GaInAsSb (space group P3m1), -0.75% biaxial strain in the (0001) plane / DFT (r2SCAN) / energy relative to the unstrained cell 1.224 meV/atom / mean in-plane stress, positive in tension -0.915 GPa